Calculated properties

Task: estimate the PBE+D3(BJ) result for indium monotelluride (P6$_3$/mmc).
Answer: G$_{Hill}$ 12.79 GPa, Young's modulus (Voigt–Reuss–Hill average) 32.35 GPa, C$_{11}$ 50.01 GPa, C$_{12}$ 16.33 GPa and C$_{13}$ 10.68 GPa

Q: What does SevenNet-l3i5 (machine-learned potential) give for Ca5OTe4 (I4/mmm)?
A: The G$_{Hill}$ is 18.49 GPa, the Young's modulus (Voigt–Reuss–Hill average) is 47.00 GPa, the C$_{11}$ is 60.56 GPa, the C$_{12}$ is 28.61 GPa, the C$_{13}$ is 16.23 GPa and the C$_{33}$ is 64.55 GPa.

Task: estimate the EAM (force field) result for ordered W$_{0.625}$Mo$_{0.375}$ (R32).
Answer: G$_{Hill}$ 127.2 GPa, Young's modulus (Voigt–Reuss–Hill average) 331.5 GPa, C$_{11}$ 441.7 GPa, C$_{12}$ 188.8 GPa, C$_{13}$ 209.2 GPa and C$_{33}$ 417.6 GPa

Q: What does PET-MAD-S 1.6 (machine-learned potential) give for WC-type vanadium nitride?
A: The G$_{Hill}$ is 259.6 GPa, the Young's modulus (Voigt–Reuss–Hill average) is 603.8 GPa, the C$_{11}$ is 623.9 GPa, the C$_{12}$ is 140.6 GPa, the C$_{13}$ is 84.30 GPa and the C$_{33}$ is 830.4 GPa.
As measured, VN (NaCl type, Fm-3m) has a shear modulus of 142 GPa and a Young's modulus of 357 GPa.

Task: estimate the MACE-MPA-0 (machine-learned potential) result for IrCoSi$_2$ (Pmn2$_1$) (remark: doubtful: it relaxed to a cell whose proportions differ from the given one's by over 8%).
Answer: G$_{Hill}$ 89.95 GPa, Young's modulus (Voigt–Reuss–Hill average) 232.7 GPa, VRH Poisson's ratio 0.293, isotropic aggregate V$_P$ 5.650 km/s, transverse elastic wave velocity in the polycrystal 3.055 km/s and Debye temperature from elastic constants 429.1 K

Task: estimate the PET-MAD-S 1.6 (machine-learned potential) result for NbTa2Si6 (C2/m).
Answer: G$_{Hill}$ 135.7 GPa and Young's modulus (Voigt–Reuss–Hill average) 314.3 GPa

Task: estimate the DFT (PBEsol) result for ordered In$_{0.5}$Ga$_{0.5}$Sb (P3m1).
Answer: G$_{Hill}$ 23.12 GPa, Young's modulus (Voigt–Reuss–Hill average) 59.43 GPa, C$_{11}$ 78.20 GPa, C$_{12}$ 32.83 GPa, C$_{13}$ 23.84 GPa and C$_{33}$ 97.99 GPa

Task: estimate the r2SCAN+D3(BJ) result for LiAsF$_4$ (C2/m).
Answer: G$_{Hill}$ 18.35 GPa, Young's modulus (Voigt–Reuss–Hill average) 46.26 GPa and VRH Poisson's ratio 0.260